{"compound": "intermetallic Ca2Ir2Ni(100) surface", "space_group": "No. 71", "system": "4.3 Å thin film", "method": "v2-sregTM", "work function φ [eV]": 3.23}
{"compound": "intermetallic Ni3Ga2Al(110) surface", "space_group": "No. 123", "system": "8.1 Å thin film", "method": "HSE12", "remark": "doubtful", "work function φ [eV]": 4.80}
{"compound": "intermetallic Ni3Sn(100) surface", "space_group": "No. 139", "system": "7.5 Å thin film", "method": "DFT (LDA)", "work function φ [eV]": 4.84}
{"compound": "alpha-Sr2CrO4", "space_group": "I4/mmm", "system": "(001) surface, 18.8 Å film", "method": "DFT-r2SCAN", "work function φ [eV]": 3.08}
{"compound": "tantalum iron germanide (TaFeGe)", "space_group": "No. 189", "system": "(10-10) face, 21.4 Å thin film", "method": "DFT-HSE06", "remark": "doubtful", "work function φ [eV]": 4.03}
{"compound": "TaPd", "space_group": "P4/nmm", "system": "(100) surface, 6.6 Å film", "method": "r2SCAN+SOC", "work function φ [eV]": 4.00}
{"compound": "intermetallic MgZrNi2", "system": "(110) thin film, roughly 9 Å in thickness, outermost Mg sites occupied by Al", "method": "vdW-DF-cx", "work function φ [eV]": 3.63}
{"compound": "intermetallic Pt2Sn(100) surface", "space_group": "No. 139", "system": "9.8 Å thin film", "method": "MS-PBEl", "work function φ [eV]": 4.76}
{"compound": "AuCu2Zn", "space_group": "Pmmm", "system": "(110) surface, 17.4 Å film", "method": "DFT-r2SCAN", "work function φ [eV]": 4.92}
{"compound": "Ti2Rh", "space_group": "Cmcm", "system": "(001) surface, 4.3 Å film", "method": "r2SCAN+D3(BJ)-ATM", "work function φ [eV]": 4.17}
{"compound": "Ti2MoPd", "space_group": "Fm-3m", "system": "(110) surface, 6.6 Å film", "method": "EV93", "work function φ [eV]": 3.92}
{"compound": "intermetallic Ti4IrAu(110) surface", "space_group": "No. 123", "system": "4.3 Å thin film", "method": "DFT-HSE06", "work function φ [eV]": 4.25}
{"compound": "intermetallic Nb3Ag2(110) surface", "space_group": "No. 139", "system": "9.5 Å thin film", "method": "DFT-r2SCAN", "work function φ [eV]": 4.45}
{"compound": "Co5NiGa6", "system": "(010) film, about 12 Å thick ({110} on the underlying cubic axes), with Rh for the outermost Co", "method": "DFT-PBEsol", "work function φ [eV]": 4.77}
{"compound": "Sc2Ni3Zn", "space_group": "P63/mmc", "system": "(10-10) surface, 4.3 Å film", "method": "DFT-PBEsol", "work function φ [eV]": 3.57}
{"compound": "intermetallic TiNb", "system": "(110) thin film, film thickness ~14 Å", "method": "DFT-HSE06", "work function φ [eV]": 4.70}
{"compound": "As1 Ba2 Pt6 Si1(11-20) surface", "space_group": "No. 166", "system": "10.0 Å thin film", "method": "DFT-PBEsol", "work function φ [eV]": 4.37}
{"compound": "YZrZn2", "space_group": "P4/mmm", "system": "(110) surface, 9.6 Å film", "method": "DFT-PBEsol", "work function φ [eV]": 3.59}
{"compound": "Ti3Sn2N5", "space_group": "C2/m", "system": "(100) surface, 5.0 Å film", "method": "DFT-r2SCAN", "work function φ [eV]": 3.78}
{"compound": "ScRhPtIn", "space_group": "I-4m2", "system": "(100) surface, 6.4 Å film", "method": "DFT-HSE06", "remark": "doubtful", "work function φ [eV]": 3.93}
{"compound": "FePt4", "space_group": "I4/m", "system": "(100) surface, 12.2 Å film", "method": "DFT-r2SCAN", "work function φ [eV]": 5.15}
{"compound": "Ge1 Pt1 Te1(100) surface", "space_group": "No. 29", "system": "12.5 Å thin film", "method": "TPSS", "work function φ [eV]": 4.65}
{"compound": "intermetallic BaPd2Au(10-10) surface", "space_group": "No. 166", "system": "8.0 Å thin film", "method": "DFT-PBEsol", "work function φ [eV]": 3.76}
{"compound": "intermetallic LaAg2Al2(100) surface", "space_group": "No. 129", "system": "11.0 Å thin film", "method": "DFT-PBEsol", "work function φ [eV]": 3.85}